First-principles data

T-phase (P42/nmc) HfO₂ (112) film with 8 layers of metal ions and vacuum on both sides, indexed using lattice constants 3.6 × 3.6 × 5.2 Å, double-sided O adsorption as peroxo species, +3 O per face per lateral cell of 36 Å² by one-shot HSE06 on r2SCAN+rVV10 orbitals and geometries (remark: not checked against measurements; the bare film is only metastable; it may have no barrier to the lower form; only metastable) => peroxide formation energy per added O, referenced to the clean slab and O₂ (negative = exothermic) 0.442 eV, ionisation potential shift relative to the clean slab (measured from the bulk valence band maximum, averaged over the two faces) 2.61 eV